Relaxed structures from a DFT study of interstitial H near the interface of SiO2 on GaN(1-100)

They can include metastable forms and reference structures, such as a clean host or a free molecule. Learned potentials proposed many of the starting structures, and made any amorphous part.

A periodic cell (Ga80H5N80O70Si35, net moment 1 μB), relaxed in r2SCAN:
270
Lattice="12.7344 0 0 0 10.3688 0 -0.7418 0.9081 25.2844" pbc="T T T"
N 10.889 4.704 0.4
Ga 10.902 2.726 0.585
N 4.574 4.843 0.617
Ga 1.391 8.041 0.617
N 10.845 9.889 0.626
N 1.461 10.031 0.585
Ga 1.4 2.795 0.677
N 7.712 4.612 0.683
N 1.394 4.747 0.657
Ga 10.928 7.935 0.655
Ga 7.734 8.016 0.69
Ga 4.591 2.883 0.797
Ga 4.548 8.063 0.806
N 4.619 10.018 0.812
Ga 7.73 2.697 0.942
N 7.694 9.986 0.886
Ga 12.518 0.236 1.494
Ga 12.484 5.42 1.475
N 12.506 2.186 1.557
Ga 9.335 5.362 1.553
Ga 2.964 5.476 1.595
N 9.338 7.31 1.615
N 12.544 7.374 1.578
Ga 9.342 0.209 1.721
Ga 2.983 0.282 1.691
N 2.978 2.232 1.669
N 9.404 2.153 1.712
Ga 6.167 5.426 1.658
N 2.92 7.419 1.665
N 6.158 7.369 1.675
Ga 6.144 0.266 1.834
N 6.109 2.206 1.822
N 12.5 4.779 3.34
Ga 12.506 2.817 3.409
N 2.968 4.804 3.425
N 9.343 4.767 3.411
Ga 12.526 8.002 3.424
N 12.523 9.965 3.361
Ga 2.962 2.849 3.498
Ga 9.369 2.815 3.518
N 6.149 4.795 3.486
Ga 2.938 8.019 3.502
Ga 6.155 7.994 3.522
Ga 9.345 7.965 3.464
N 9.346 9.922 3.515
N 2.962 9.976 3.49
Ga 6.144 2.846 3.605
N 6.144 9.943 3.6
Ga 1.348 5.421 4.337
Ga 10.942 5.412 4.344
Ga 1.347 0.242 4.367
Ga 10.959 0.216 4.377
N 1.352 2.197 4.367
N 4.532 2.195 4.448
N 7.771 2.179 4.438
N 10.958 2.172 4.401
Ga 4.542 5.436 4.4
Ga 7.764 5.415 4.39
N 1.351 7.373 4.405
N 4.537 7.381 4.417
N 7.758 7.359 4.413
N 10.951 7.361 4.379
Ga 4.535 0.241 4.455
Ga 7.765 0.221 4.451
Ga 1.356 2.827 6.211
Ga 10.935 2.821 6.231
N 1.359 4.781 6.186
N 4.553 4.786 6.234
N 7.755 4.776 6.228
N 10.931 4.776 6.193
Ga 1.364 8.009 6.247
Ga 10.949 7.999 6.228
N 1.362 9.964 6.206
N 10.944 9.953 6.216
Ga 4.546 2.833 6.268
Ga 7.761 2.822 6.266
Ga 4.54 8.009 6.264
Ga 7.752 8.001 6.255
N 4.54 9.959 6.269
N 7.752 9.952 6.271
N 2.943 2.185 7.139
N 12.514 2.181 7.149
Ga 2.945 5.423 7.134
Ga 6.158 5.418 7.147
Ga 9.351 5.411 7.147
Ga 12.512 5.417 7.141
N 6.156 2.185 7.159
N 9.351 2.182 7.176
N -0.207 7.368 7.196
N 2.947 7.375 7.198
N 6.143 7.368 7.165
N 9.359 7.362 7.152
Ga 2.941 10.599 7.157
Ga 6.144 10.598 7.159
Ga 9.357 10.596 7.152
Ga 12.521 10.595 7.151
Ga -0.231 2.826 8.972
Ga 2.952 2.827 8.958
Ga 6.158 2.831 8.986
Ga 9.335 2.824 9.013
N -0.228 4.782 8.988
N 2.947 4.784 8.971
N 6.163 4.783 8.992
N 9.345 4.774 8.995
Ga -0.188 8.007 9.047
Ga 6.135 8.006 9.002
Ga 9.361 8.007 8.981
N -0.214 9.955 8.987
N 2.948 9.959 8.99
N 6.137 9.956 8.985
N 9.344 9.961 8.988
Ga 2.948 8.014 9.053
N 1.362 2.166 9.856
N 4.557 2.174 9.861
N 10.926 2.19 9.938
Ga 1.362 5.447 9.9
Ga 4.55 5.432 9.871
Ga 7.76 5.397 9.927
Ga 10.923 5.404 9.94
N 7.757 7.349 9.865
N 10.944 7.357 9.949
Ga 1.37 10.571 9.928
Ga 4.542 10.583 9.903
Ga 7.73 10.614 9.87
Ga 10.937 10.6 9.9
N 7.733 2.201 9.951
N 4.543 7.381 9.985
N 1.391 7.39 10.079
Ga 1.369 2.864 11.624
Ga 7.763 8.027 11.643
Ga 4.541 2.839 11.651
N 1.351 4.826 11.718
N 4.555 4.796 11.682
N 10.938 9.947 11.725
N 4.523 9.952 11.733
N 7.712 9.971 11.679
Ga 7.705 2.826 11.803
Ga 10.93 2.842 11.765
N 7.779 4.77 11.801
N 10.899 4.79 11.804
Ga 4.565 8.016 11.843
Ga 10.946 8 11.76
N 1.376 9.928 11.762
Ga 1.404 8.005 12
N 2.941 2.224 12.522
N -0.174 2.144 12.613
N 9.329 2.142 12.643
Ga 2.974 5.41 12.647
Ga 6.139 5.37 12.649
N 6.245 7.328 12.63
Ga 9.316 10.578 12.587
N 6.078 2.136 12.722
Ga -0.221 5.367 12.74
N 9.313 7.415 12.663
Ga -0.213 10.541 12.684
Ga 6.124 10.539 12.663
Ga 2.95 10.61 12.716
Ga 9.337 5.434 12.791
N -0.257 7.321 12.914
N 3.105 7.361 13.134
H 9.358 2.418 13.626
Si 0.031 2.769 14.228
Si 2.884 2.864 14.158
O 5.995 4.409 14.198
O 2.877 4.452 14.16
O 6.096 9.541 14.206
O 9.169 9.775 14.198
H 2.872 10.294 14.197
Si 5.742 2.836 14.312
O -0.203 4.349 14.261
Si 6.372 7.968 14.265
Si 9.216 8.179 14.257
O -0.256 9.625 14.281
Si 12.134 8.079 14.499
O 9.467 5.025 14.596
O 1.495 2.306 14.788
O 4.263 2.359 14.83
Si 3.632 7.469 14.884
O 7.83 7.608 14.925
O 5.218 7.094 14.996
O 10.596 7.746 14.97
O 11.634 1.952 15.059
O 6.665 2.143 15.419
O 3.655 8.912 15.692
O 0.167 7.398 15.755
O 2.856 6.441 15.87
Si 9.362 4.688 16.145
O 7.914 4.115 16.54
Si 11.395 2.319 16.598
O 10.421 3.584 16.668
Si 7.25 2.683 16.805
O 8.229 1.457 17.137
O 0.067 2.717 17.27
O 9.56 5.881 17.272
Si 3.89 9.164 17.28
O 10.788 1.061 17.418
Si 0.129 7.628 17.354
Si 2.79 6.421 17.492
O 0.402 9.203 17.579
O 2.815 10.31 17.688
O 1.242 6.616 17.951
O 3.637 7.716 17.987
O 5.299 9.623 17.992
O 6.281 2.942 18.056
Si 9.366 1.097 18.173
O 3.41 5.102 18.188
O 11.484 7.337 18.181
H 8.093 7.257 18.481
Si 1.448 10.008 18.501
Si 10.218 6.475 18.591
Si 0.433 2.513 18.826
O 9.066 10.007 18.77
O 8.843 7.503 19.05
O 0.82 0.979 19.104
O 1.621 3.492 19.173
O 9.37 2.224 19.334
O 4.133 2.785 19.369
Si 3.1 4.021 19.364
Si 5.722 2.565 19.512
Si 5.596 9.869 19.587
O 11.911 2.942 19.731
O 1.819 9.002 19.683
O 6.052 1.022 19.843
Si 8.539 9.009 19.88
O 10.436 5.68 19.967
O 6.939 8.988 20.02
Si 10.573 2.385 20.417
O 4.304 9.553 20.512
O 6.378 3.44 20.712
O 3.17 4.647 20.837
Si 2.906 8.756 20.832
O 10.868 0.887 20.919
O 3.304 7.212 20.863
O 8.159 5.35 21.104
O 5.489 5.852 21.207
O 9.486 9.023 21.169
Si 9.749 5.089 21.353
O 10.072 3.507 21.457
Si 6.684 4.8 21.534
Si 3.886 5.893 21.533
O 12.085 8.974 21.764
Si 10.756 9.903 21.799
O 2.079 9.128 22.151
O 10.348 5.77 22.706
Si 0.603 9.28 22.806
O 6.719 4.672 23.143
O 3.471 5.82 23.098
O 0.317 10.867 23.1
O 10.511 10.426 23.283
O 2.627 0.9 23.824
O 8.203 11.049 23.796
O 8.268 6.597 23.905
O 5.425 11.087 23.865
Si 9.87 6.471 24.117
O 5.63 6.805 24.088
Si 6.9 5.848 24.248
O 0.551 8.417 24.156
Si 9.733 1.038 24.282
Si 1.094 1.291 24.258
O 10.085 2.602 24.336
O 0.774 2.853 24.347
O 10.423 7.941 24.347
Si 4.041 6.635 24.37
Si 6.856 1.177 24.537
Si 4.027 1.311 24.493
O 4.072 2.908 24.528
O 3.495 8.122 24.504
H 7.035 8.723 24.464
O 6.957 2.751 24.651
H 0.684 6 24.978

A periodic cell (Ga80H5N80O70Si35, net moment 1 μB), relaxed in r2SCAN:
270
Lattice="12.7344 0 0 0 10.3688 0 -0.7418 0.9081 25.2844" pbc="T T T"
N 10.898 4.706 0.399
Ga 10.911 2.732 0.595
N 4.581 4.85 0.617
Ga 1.402 8.04 0.627
N 10.853 9.891 0.639
N 1.472 10.029 0.591
Ga 1.409 2.794 0.677
N 7.719 4.612 0.682
N 1.403 4.748 0.66
Ga 10.935 7.934 0.653
Ga 7.744 8.019 0.693
Ga 4.6 2.889 0.799
Ga 4.559 8.071 0.819
N 4.629 10.024 0.819
Ga 7.74 2.7 0.947
N 7.704 9.991 0.891
Ga 12.527 0.237 1.501
Ga 12.491 5.42 1.476
N 12.517 2.187 1.562
Ga 9.342 5.363 1.551
Ga 2.973 5.478 1.599
N 9.346 7.312 1.619
N 12.55 7.375 1.58
Ga 9.35 0.212 1.731
Ga 2.993 0.286 1.696
N 2.986 2.236 1.671
N 9.413 2.156 1.72
Ga 6.176 5.429 1.658
N 2.93 7.421 1.674
N 6.17 7.373 1.681
Ga 6.154 0.271 1.839
N 6.118 2.21 1.825
N 12.509 4.781 3.342
Ga 12.516 2.819 3.414
N 2.977 4.806 3.43
N 9.351 4.77 3.412
Ga 12.533 8.003 3.427
N 12.532 9.966 3.367
Ga 9.377 2.818 3.523
Ga 2.97 2.852 3.501
N 6.158 4.799 3.489
Ga 2.946 8.022 3.509
Ga 6.165 7.997 3.528
Ga 9.354 7.967 3.468
N 9.355 9.924 3.523
N 2.971 9.979 3.495
Ga 6.154 2.85 3.608
N 6.154 9.946 3.605
Ga 1.356 5.423 4.341
Ga 10.95 5.414 4.346
Ga 1.356 0.244 4.372
Ga 10.968 0.218 4.382
N 1.361 2.2 4.372
N 7.779 2.182 4.442
N 10.968 2.174 4.406
Ga 4.551 5.439 4.403
Ga 7.773 5.418 4.393
N 1.358 7.375 4.41
N 4.546 7.384 4.423
N 7.768 7.361 4.419
N 10.96 7.363 4.384
Ga 4.544 0.244 4.46
Ga 7.774 0.223 4.457
N 4.541 2.197 4.451
Ga 1.365 2.829 6.215
Ga 10.945 2.823 6.235
N 1.367 4.784 6.191
N 4.562 4.788 6.238
N 7.765 4.778 6.231
N 10.94 4.778 6.197
Ga 10.957 8.001 6.233
N 1.37 9.966 6.211
N 10.953 9.955 6.222
Ga 4.556 2.836 6.271
Ga 7.77 2.825 6.269
Ga 1.372 8.011 6.252
Ga 4.549 8.011 6.269
Ga 7.761 8.003 6.26
N 4.549 9.961 6.274
N 7.761 9.954 6.277
N 2.953 2.187 7.142
Ga 2.953 5.426 7.138
Ga 12.521 5.419 7.146
N 6.165 2.187 7.162
N 9.36 2.184 7.18
N 12.523 2.183 7.154
Ga 6.167 5.42 7.151
Ga 9.36 5.413 7.152
N -0.199 7.37 7.203
N 2.955 7.377 7.203
N 6.151 7.37 7.169
N 9.368 7.364 7.159
Ga -0.205 10.598 7.156
Ga 2.949 10.601 7.161
Ga 6.153 10.6 7.163
Ga 9.366 10.597 7.157
Ga -0.221 2.828 8.977
Ga 2.963 2.829 8.96
Ga 6.168 2.832 8.988
Ga 9.345 2.826 9.016
N -0.22 4.784 8.995
N 2.956 4.786 8.976
N 6.172 4.784 8.995
N 9.355 4.776 9
Ga 6.143 8.007 9.006
Ga 9.37 8.008 8.987
N -0.206 9.957 8.993
N 2.956 9.961 8.994
N 6.146 9.957 8.99
N 9.352 9.962 8.993
Ga -0.181 8.009 9.054
Ga 2.955 8.016 9.058
N 1.373 2.168 9.858
N 4.567 2.175 9.863
N 10.935 2.192 9.943
Ga 1.371 5.45 9.907
Ga 4.56 5.434 9.875
Ga 7.769 5.398 9.931
Ga 10.931 5.406 9.948
N 7.764 7.35 9.87
Ga 1.378 10.573 9.932
Ga 4.55 10.584 9.907
Ga 7.738 10.614 9.875
Ga 10.944 10.602 9.906
N 7.744 2.201 9.953
N 4.55 7.382 9.988
N 10.952 7.359 9.958
N 1.398 7.393 10.087
Ga 1.386 2.868 11.624
Ga 7.766 8.024 11.649
Ga 4.556 2.841 11.652
N 1.36 4.83 11.727
N 4.566 4.797 11.688
N 10.943 9.949 11.731
N 4.528 9.953 11.736
N 7.72 9.969 11.684
Ga 7.718 2.827 11.802
Ga 10.941 2.845 11.768
N 7.789 4.77 11.804
N 10.907 4.794 11.815
Ga 4.568 8.016 11.846
Ga 10.952 8.002 11.77
N 1.382 9.931 11.767
Ga 1.41 8.008 12.01
N 2.957 2.23 12.526
N -0.156 2.148 12.608
N 9.34 2.144 12.647
N 6.246 7.327 12.634
Ga 9.322 10.579 12.595
N 6.093 2.131 12.719
Ga -0.213 5.373 12.748
Ga 2.984 5.412 12.653
Ga 6.149 5.369 12.655
N 9.317 7.414 12.669
Ga -0.206 10.544 12.684
Ga 6.131 10.534 12.666
Ga 2.958 10.614 12.718
Ga 9.34 5.431 12.805
N -0.251 7.327 12.933
N 3.101 7.364 13.134
H 9.363 2.428 13.627
Si 0.058 2.773 14.218
Si 2.912 2.868 14.163
O 6.025 4.401 14.203
O 2.91 4.457 14.171
O 6.092 9.537 14.21
O 9.163 9.777 14.209
H 2.871 10.305 14.2
Si 5.77 2.829 14.309
O -0.187 4.351 14.268
Si 6.363 7.962 14.272
Si 9.207 8.179 14.26
O -0.265 9.639 14.286
Si 12.129 8.094 14.515
O 9.445 5.003 14.606
O 1.518 2.314 14.789
O 4.29 2.357 14.835
Si 3.619 7.476 14.889
O 7.824 7.604 14.921
O 11.659 1.948 15.045
O 5.202 7.086 14.992
O 10.588 7.757 14.978
O 6.709 2.13 15.408
O 3.659 8.926 15.678
O 0.145 7.45 15.798
O 2.814 6.474 15.88
Si 9.354 4.695 16.167
Si 11.418 2.341 16.57
O 7.924 4.089 16.591
O 10.386 3.542 16.663
Si 7.214 2.681 16.821
O 8.137 1.408 17.246
O 0.083 2.738 17.248
O 9.62 5.868 17.26
Si 3.866 9.197 17.266
O 10.781 1.077 17.388
Si 0.065 7.67 17.4
Si 2.739 6.469 17.504
O 0.336 9.252 17.641
O 2.772 10.34 17.639
O 6.189 2.95 18.016
O 1.195 6.669 17.985
O 3.594 7.762 17.986
O 5.265 9.674 17.98
Si 9.382 1.143 18.157
O 3.353 5.148 18.2
O 11.399 7.42 18.2
H 9.99 9.347 18.172
Si 1.436 10.059 18.504
Si 10.127 6.505 18.637
O 9.299 9.865 18.633
Si 0.415 2.567 18.819
O 0.837 1.046 19.105
O 1.544 3.591 19.227
O 8.921 7.478 19.162
O 4.048 2.803 19.326
O 9.329 2.069 19.448
Si 3.051 4.067 19.373
Si 5.64 2.608 19.486
O 11.829 2.958 19.645
Si 5.598 9.912 19.567
O 1.838 9.08 19.695
O 5.977 1.079 19.845
O 10.457 5.592 19.942
Si 8.574 8.846 19.885
O 7.012 9.138 19.944
Si 10.591 2.361 20.46
O 4.346 9.523 20.523
O 6.303 3.505 20.663
O 3.267 7.208 20.825
Si 2.922 8.766 20.829
O 3.207 4.652 20.855
O 11.012 0.9 20.958
O 8.168 5.32 21.122
O 5.5 5.925 21.218
O 9.469 9.166 21.171
Si 9.764 5.072 21.34
O 10.074 3.48 21.483
Si 6.668 4.831 21.52
Si 3.895 5.926 21.529
O 12.089 8.951 21.792
Si 10.79 9.922 21.828
O 2.098 9.109 22.161
O 10.36 5.766 22.695
Si 0.623 9.259 22.818
O 6.679 4.675 23.131
O 3.475 5.861 23.092
O 0.339 10.847 23.108
O 10.537 10.444 23.308
O 2.641 0.9 23.829
O 8.217 11.053 23.805
O 8.272 6.572 23.892
O 5.438 11.093 23.872
Si 9.876 6.463 24.106
O 5.64 6.819 24.104
Si 6.898 5.841 24.242
O 0.568 8.399 24.17
Si 9.742 1.047 24.3
Si 1.106 1.284 24.263
O 10.095 2.61 24.349
O 0.779 2.844 24.349
O 10.415 7.94 24.341
Si 4.05 6.653 24.374
Si 6.869 1.184 24.542
Si 4.039 1.315 24.499
O 4.081 2.912 24.532
O 3.507 8.14 24.515
H 7.059 8.725 24.468
O 6.974 2.758 24.653
H 0.693 6.004 24.982

A periodic cell (Ga80H5N80O70Si35, charge -1), relaxed in r2SCAN:
270
Lattice="12.7344 0 0 0 10.3688 0 -0.7418 0.9081 25.2844" pbc="T T T"
N 10.887 4.689 0.426
Ga 10.909 2.718 0.595
N 4.571 4.842 0.631
Ga 10.935 7.92 0.636
Ga 1.397 8.036 0.613
N 10.858 9.875 0.64
N 1.473 10.025 0.602
Ga 1.407 2.788 0.677
N 7.705 4.605 0.707
N 1.396 4.742 0.665
Ga 7.745 8.011 0.686
Ga 4.598 2.885 0.8
Ga 4.553 8.062 0.81
N 4.628 10.015 0.827
Ga 7.738 2.695 0.947
N 7.704 9.98 0.901
Ga 12.525 0.229 1.489
Ga 9.335 5.356 1.545
Ga 12.48 5.416 1.466
N 12.518 2.18 1.572
Ga 2.967 5.478 1.594
N 9.346 7.304 1.623
N 12.547 7.368 1.585
Ga 9.356 0.203 1.717
Ga 2.991 0.282 1.69
N 9.411 2.147 1.728
N 2.986 2.232 1.679
Ga 6.168 5.427 1.653
N 2.924 7.419 1.68
N 6.166 7.37 1.682
Ga 6.155 0.265 1.834
N 6.116 2.203 1.831
N 12.509 4.782 3.346
Ga 12.517 2.82 3.411
N 2.974 4.809 3.433
N 9.351 4.77 3.418
Ga 12.533 8.003 3.418
N 12.534 9.968 3.369
Ga 9.379 2.819 3.52
Ga 2.971 2.854 3.499
N 6.155 4.801 3.493
Ga 2.945 8.025 3.503
Ga 6.165 8 3.519
Ga 9.356 7.967 3.459
N 9.358 9.925 3.52
N 2.973 9.982 3.497
Ga 6.155 2.853 3.605
N 6.155 9.948 3.606
Ga 1.354 5.428 4.337
Ga 10.95 5.417 4.343
Ga 1.358 0.249 4.366
Ga 7.777 0.227 4.448
Ga 10.97 0.221 4.375
N 1.362 2.205 4.375
N 7.78 2.186 4.444
N 10.969 2.178 4.408
Ga 4.551 5.444 4.399
Ga 7.773 5.421 4.389
N 1.358 7.379 4.407
N 4.546 7.388 4.417
N 7.768 7.365 4.414
N 10.961 7.366 4.382
Ga 4.546 0.25 4.454
N 4.542 2.203 4.454
Ga 1.369 2.837 6.216
Ga 10.949 2.83 6.235
N 1.369 4.792 6.186
N 4.566 4.797 6.234
N 7.768 4.786 6.228
N 10.943 4.786 6.194
Ga 1.376 8.019 6.243
Ga 10.962 8.008 6.226
N 1.376 9.975 6.205
N 10.958 9.963 6.214
Ga 4.559 2.845 6.271
Ga 7.774 2.833 6.269
Ga 4.552 8.021 6.259
Ga 7.764 8.011 6.252
N 4.553 9.971 6.267
N 7.764 9.963 6.268
N 2.957 2.198 7.141
Ga -0.211 5.428 7.145
Ga 2.957 5.436 7.133
Ga 6.172 5.43 7.149
N 9.371 7.373 7.142
Ga 9.369 10.607 7.149
N -0.207 2.193 7.151
N 6.169 2.199 7.16
N 9.364 2.194 7.176
Ga 9.364 5.423 7.151
N -0.193 7.379 7.189
N 2.96 7.387 7.186
N 6.152 7.38 7.154
Ga -0.199 10.607 7.151
Ga 2.955 10.613 7.157
Ga 6.158 10.611 7.159
Ga -0.215 2.839 8.981
Ga 2.969 2.841 8.968
Ga 6.175 2.845 8.993
Ga 9.352 2.838 9.02
N -0.213 4.794 8.984
N 2.964 4.797 8.96
N 6.179 4.797 8.986
N 9.361 4.786 8.989
Ga -0.171 8.018 9.047
Ga 2.965 8.029 9.046
Ga 6.145 8.02 8.996
Ga 9.377 8.017 8.977
N -0.196 9.968 8.976
N 2.967 9.975 8.979
N 6.153 9.97 8.977
N 9.357 9.973 8.973
N 7.765 7.361 9.833
N 1.379 2.182 9.854
N 4.576 2.19 9.862
N 7.751 2.216 9.947
N 10.942 2.204 9.934
Ga 4.565 5.447 9.871
Ga 7.779 5.41 9.937
Ga 1.38 5.459 9.905
N 10.959 7.367 9.922
Ga 1.389 10.586 9.927
Ga 4.559 10.599 9.907
Ga 7.748 10.629 9.871
Ga 10.95 10.612 9.894
Ga 10.937 5.415 9.953
N 4.556 7.397 9.968
N 1.414 7.403 10.05
Ga 1.39 2.873 11.639
Ga 7.769 8.041 11.619
Ga 4.566 2.854 11.667
N 1.378 4.832 11.707
N 4.571 4.81 11.669
N 1.401 9.941 11.74
N 4.544 9.967 11.723
N 7.731 9.988 11.666
N 10.948 9.952 11.69
Ga 7.729 2.837 11.818
Ga 10.954 2.852 11.781
N 7.799 4.777 11.794
N 10.918 4.796 11.801
Ga 4.575 8.031 11.846
Ga 10.972 8 11.754
Ga 1.431 8.018 11.998
N 2.967 2.227 12.515
N -0.152 2.146 12.605
N 9.351 2.142 12.644
Ga 6.157 5.395 12.64
N 6.253 7.348 12.592
N 9.308 7.41 12.58
Ga 9.344 10.573 12.594
N 6.107 2.154 12.728
Ga -0.195 5.386 12.748
Ga 2.994 5.429 12.657
Ga -0.203 10.548 12.663
Ga 2.966 10.618 12.716
Ga 6.146 10.558 12.664
Ga 9.358 5.439 12.83
N -0.211 7.335 12.83
N 3.111 7.38 13.093
H 9.379 2.422 13.628
O 2.904 4.448 14.144
Si 0.047 2.758 14.245
Si 2.913 2.864 14.162
O -0.178 4.339 14.235
O 5.989 4.443 14.174
Si 6.39 7.974 14.246
Si 9.252 8.136 14.205
O -0.294 9.634 14.217
O 6.135 9.553 14.185
O 9.217 9.735 14.179
H 2.895 10.274 14.189
Si 5.779 2.87 14.334
Si 12.2 8.067 14.483
O 9.454 5.011 14.608
O 10.652 7.594 14.742
O 1.524 2.3 14.773
O 4.3 2.36 14.818
O 5.217 7.106 14.933
Si 3.628 7.495 14.913
O 7.854 7.579 14.85
O 11.666 1.928 15.063
O 6.73 2.245 15.44
O 0.345 7.43 15.631
O 3.689 8.939 15.695
O 2.875 6.438 15.843
Si 9.436 4.759 16.21
Si 11.397 2.291 16.616
O 10.433 3.554 16.617
O 7.976 4.197 16.625
H 11.273 8.331 16.724
Si 7.314 2.759 16.858
O 8.244 1.49 17.155
O 0.078 2.685 17.275
O 9.789 5.936 17.264
Si -0.197 7.779 17.297
Si 3.864 9.175 17.312
O 10.777 1.048 17.433
Si 2.592 6.494 17.463
O 0.442 9.283 17.581
O 2.842 10.366 17.711
O 1.064 6.714 17.817
O 3.509 7.746 17.979
O 5.29 9.568 18.018
O 6.302 2.987 18.079
Si 9.352 1.029 18.196
O 3.25 5.18 18.176
Si 1.458 10.043 18.514
O 11.604 7.258 18.644
Si 10.197 6.527 18.738
O 9.044 9.94 18.739
Si 0.412 2.526 18.85
O 0.875 1.026 19.159
O 1.542 3.556 19.243
O 8.915 7.424 19.219
O 4.076 2.846 19.257
Si 3.033 4.077 19.333
O 9.343 2.128 19.391
Si 5.649 2.577 19.488
Si 5.62 9.837 19.606
O 11.856 2.928 19.714
O 1.828 9.071 19.73
O 5.954 1.035 19.816
Si 8.564 8.861 19.831
O 10.346 5.444 19.971
O 6.956 9.017 20.063
Si 10.563 2.327 20.439
O 4.334 9.517 20.564
O 6.24 3.426 20.752
O 3.197 4.633 20.84
Si 2.911 8.764 20.846
O 3.255 7.204 20.882
O 10.961 0.859 20.951
O 8.123 5.226 21.247
O 5.484 5.889 21.245
O 9.428 9.095 21.207
Si 9.722 4.965 21.37
O 10.05 3.381 21.549
Si 3.878 5.898 21.521
Si 6.615 4.767 21.567
O 12.068 8.93 21.809
Si 10.735 9.868 21.787
O 2.088 9.1 22.196
O 10.334 5.676 22.74
Si 0.596 9.246 22.804
O 3.484 5.816 23.109
O 0.326 10.837 23.128
O 6.574 4.662 23.2
O 10.537 10.402 23.304
O 2.642 0.895 23.843
O 8.223 11.035 23.82
O 8.254 6.553 23.935
O 5.441 11.079 23.89
Si 9.862 6.426 24.1
O 5.629 6.853 24.166
O 0.544 8.393 24.178
Si 9.76 1.02 24.274
Si 1.103 1.274 24.256
Si 6.867 5.84 24.257
O 10.109 2.584 24.372
O 0.788 2.837 24.363
Si 4.034 6.64 24.368
O 10.416 7.894 24.359
Si 6.877 1.169 24.542
Si 4.041 1.306 24.499
O 4.091 2.901 24.545
O 3.465 8.117 24.529
H 7.08 8.728 24.464
O 6.992 2.74 24.667
H 0.686 5.997 24.986
